* SrCu3Sn4O12 (Im-3): r²SCAN ⟨V_Bader⟩(Sr) 14.7 Å3, ⟨V_Bader⟩(Cu) 10.2 Å3, ⟨V_Bader⟩(Sn) 9.7 Å3, ⟨V_Bader⟩(O) 12.0 Å3